1. Mn replacing Ti at the (101) twin boundary of C54-type TiSi2, 1.24 solute atoms per nm², with a the shortest axis and c the longest: DFT-LDA (remark: the functionals differ on the solute's moment) local magnetic moment on the Mn solute 0.00 Bohr magnetons